Calculations on recoil-free γ-ray resonance absorption by iron-57 in Tl₂Fe₂O₇ in R-3m with r2SCAN yield a mean isomer shift δ (vs. α-Fe) of 0.08 mm/s.